Task: estimate the LAK on r2SCAN geometries result for an O atom (bonded to 3 In at 2.05 to 2.11 Å) in amorphous In-Ga-Zn oxide (In:Ga:Zn = 5:1:3) (defect-free, quenched sample 4) (remark: such values missed their lab check; a learned potential made the glass).
Answer: ¹⁷O quadrupolar coupling constant C_Q 5.46 MHz

Task: estimate the HSE06 on r2SCAN geometries result for an O atom (bonded to 2 Ga and 1 Zn; 3.23 Å from the defect) at interstitial H (charge -1; as H on metal; nearest metals Zn at 1.6 Å, Ga at 1.8 Å, Zn at 2.8 Å, Zn at 2.9 Å and Ga at 2.9 Å) in amorphous In-Ga-Zn-O (In:Ga:Zn = 1:3:2) (remark: such values missed their lab check; a learned potential made the glass; usually not the lowest form at this charge).
Answer: ¹⁷O quadrupolar coupling constant C_Q 5.10 MHz

Task: estimate the r²SCAN result for an O atom (bonded to 2 In and 1 Ga at 1.83 to 2.09 Å) in amorphous In-Ga oxide (In:Ga = 1:2) (defect-free, quenched sample 2) (remark: such values missed their lab check; a learned potential made the glass).
Answer: ¹⁷O quadrupolar coupling constant C_Q 4.35 MHz and asymmetry parameter η of the electric field gradient tensor 0.53

Q: What does r2SCAN with semicore states give for an O atom (bonded to 3 In and 1 Ga at 1.86 to 2.31 Å) in amorphous InGaO_x (In/Ga = 1/1) (defect-free, quenched sample 2) (remark: such values missed their lab check; a learned potential made the glass)?
A: The ¹⁷O quadrupolar coupling constant C_Q is -1.77 MHz.

Task: estimate the r²SCAN result for an O atom (bonded to 1 Ga and 2 Zn at 1.82 to 1.94 Å) in amorphous In-Ga-Zn oxide (In:Ga:Zn = 2:2:1) (defect-free, quenched sample 7) (remark: such values missed their lab check; a learned potential made the glass).
Answer: ¹⁷O quadrupolar coupling constant C_Q 4.63 MHz and asymmetry parameter η of the electric field gradient tensor 0.73

Q: What does LAK on r2SCAN geometries give for an O atom (bonded to 2 In and 2 Zn; 3.88 Å from the defect) at interstitial H (charge +1; as a hydroxyl; nearest metals Zn at 2.3 Å, Ga at 2.4 Å, Ga at 2.7 Å, Zn at 2.9 Å and Zn at 3.1 Å) in amorphous In-Ga-Zn-O (In:Ga:Zn = 1:1:2) (remark: such values missed their lab check; a learned potential made the glass; includes a lasting rearrangement of the glass)?
A: The ¹⁷O quadrupolar coupling constant C_Q is -1.63 MHz.

Q: What does LAK on r2SCAN geometries give for an O atom (bonded to 2 Ga and 1 Zn; to 1 Ga and 2 Zn without the defect; 1.85 Å from the defect) at an O vacancy (charge 0; the missing O was bonded to 2 Ga and 1 Zn; nearest metals Ga at 1.4 Å, Zn at 1.8 Å, Ga at 2.1 Å, Ga at 3.3 Å and Zn at 3.3 Å) in amorphous GaZnO_x (Ga/Zn = 1/1) (remark: such values missed their lab check; a learned potential made the glass)?
A: The ¹⁷O quadrupolar coupling constant C_Q is 3.72 MHz.

Q: What does LAK on r2SCAN geometries give for an O atom (bonded to 3 Ga; 2.40 Å from the defect) at an O vacancy (charge +2; the missing O was bonded to 3 Ga and 1 Zn; nearest metals Ga at 1.9 Å, Zn at 2.4 Å, Ga at 2.4 Å, Ga at 2.5 Å and Ga at 3.2 Å) in amorphous Ga-Zn oxide (Ga:Zn = 5:1) (remark: such values missed their lab check; a learned potential made the glass)?
A: The ¹⁷O quadrupolar coupling constant C_Q is 6.13 MHz.

Q: What does HSE06 on r2SCAN geometries give for an O atom (bonded to 1 In and 3 Zn; to 2 In and 2 Zn without the defect; 3.17 Å from the defect) at an O vacancy holding one H (charge -1; as H on metal; the missing O was bonded to 1 In and 3 Zn; nearest metals Zn at 2.0 Å, Zn at 2.1 Å, Zn at 2.4 Å, In at 2.5 Å and Zn at 3.1 Å) in amorphous InZnO_x (In/Zn = 1/3) (remark: such values missed their lab check; a learned potential made the glass; it may ionize in a larger cell; metals trap two of the electrons, and in HSE06 such forms are almost never as stable as charge +1; includes a lasting rearrangement of the glass)?
A: The ¹⁷O quadrupolar coupling constant C_Q is 2.51 MHz.

Q: What does r²SCAN give for an O atom (bonded to 3 In and 1 Zn; 3.51 Å from the defect) at an O vacancy (charge +2; the missing O was bonded to 3 In and 1 Ga; nearest metals In at 2.0 Å, In at 2.4 Å, In at 2.7 Å, Ga at 2.9 Å and In at 3.2 Å) in amorphous In-Ga-Zn oxide (In:Ga:Zn = 4:2:3) (remark: such values missed their lab check; a learned potential made the glass)?
A: The ¹⁷O quadrupolar coupling constant C_Q is -1.47 MHz and the asymmetry parameter η of the electric field gradient tensor is 0.37.

Q: What does LAK on r2SCAN geometries give for an O atom (bonded to 4 In at 2.10 to 2.28 Å) in amorphous In-Ga-Zn-O (In:Ga:Zn = 2:1:1) (defect-free, quenched sample 4) (remark: such values missed their lab check; a learned potential made the glass)?
A: The ¹⁷O quadrupolar coupling constant C_Q is 3.48 MHz.

Q: What does LAK on r2SCAN geometries give for an O atom (bonded to 2 In, 1 Ga and 1 Zn; 3.13 Å from the defect) at an O vacancy holding one H (charge +1; as H on metal; the missing O was bonded to 2 In and 1 Zn; nearest metals In at 1.9 Å, In at 2.0 Å, In at 3.2 Å, Zn at 3.4 Å and In at 3.4 Å) in low-density a-InGaZnO4 model with ρ = 5.53 g·cm⁻³ (remark: such values missed their lab check; a learned potential made the glass; includes a lasting rearrangement of the glass)?
A: The ¹⁷O quadrupolar coupling constant C_Q is -2.67 MHz.